We ran PET-OMAD-S (machine-learned potential) on orthorhombic CaMgZn2Se4 in #38 (remark: doubtful: the cell and its end members may not have kept one structure) and found that its energy of mixing from MgZnSe2 and CaZnSe2 in the Cmmm structure is 12.14 meV/atom.